Calculations on Ti3Mo5 [P4/mmm] ((110) in-plane biaxial strain of -1.2%) with r2SCAN+SOC yield a computed band gap of 0.00 eV.

Calculations on V3Mo2 [R-3m] (+1.5% uniaxial strain parallel to [11-20]) with PET-OMat-S (machine-learned potential) yield an energy relative to the unstrained cell of 0.998 meV/atom and a uniaxial stress, positive in tension of 1.435 GPa.

With HSE06 hybrid DFT, we obtain for TiNi2Pd [P4/mmm] a density of states within about 0.2 eV of the Fermi level of 0.304 states/eV per atom and a mean Fermi velocity of 2.860 10⁵ m/s.

With vdW-DF-cx, we obtain for IrCo8 [I4/mmm] (pressure: 16 GPa) a computed band gap of 0.00 eV.

Calculations on lead hafnate [Ima2] (shear strain of +1.5% between the [001] and [010] directions) with HSE06 hybrid DFT yield a mean distance to the nearest neighbour of 2.112 Å, a shortest distance from O to its first shell of neighbours of 2.019 Å and a longest distance from O to its first shell of neighbours of 2.514 Å.

Calculations on Sc6Co3AsP2 [C2] (at 2.5 GPa) with DFT (PBEsol) yield a volume of 15.9 Å³/atom.

Calculations on TaNb2W4Cu [R-3m] with DFT (PBEsol) yield a lowest optical phonon at the zone centre (negative if imaginary) of 100.5 cm⁻¹.

With r2SCAN meta-GGA, we obtain for KAg3HfTe4 [P-43m] a volume of 35.5 Å³/atom.

Calculations on Co5Ga3 [Cmmm] with BLYP yield a density of states within about 0.2 eV of the Fermi level of 1.079 states/eV per atom, a spin polarisation near the Fermi level of -41.35 % and a largest spin moment on one atom of 1.649 μB.

Calculations on Mg4Hg4S7Se [P3m1] with PET-OMat-S+D3(BJ) (machine-learned potential) yield an elastic constant C44 of 13.62 GPa, a Poisson's ratio (Hill average) of 0.372, a longitudinal speed of sound in a polycrystal of 3.873 km/s, a transverse speed of sound in a polycrystal of 1.749 km/s and an elastic Debye temperature of 202.2 K.

Calculations on HfZr2GeS8 [C222] with MS1 yield a volume of 24.5 Å³/atom.

Calculations on strontium dicarbide [P-1] (relaxed from P-1 polymorph 1) with DFT (PBEsol) yield a lattice constant a of 4.091 Å, a lattice constant b of 4.096 Å, a lattice constant c of 4.147 Å, a density of 3.319 g/cm³, a mean distance to the nearest neighbour of 1.759 Å and a shortest distance from Sr to another atom of 2.755 Å. In experiments on SrC2 (tetragonal, I4/mmm), the density is 3.2 g/cm³.